Calculated properties

FeInAl2 (I4/mmm) / DFT-PBEsol / atomic volume 15 Å^3/atom
CaLiSb (I4/mmm) / OFR2 / formation energy per atom -0.9 eV/atom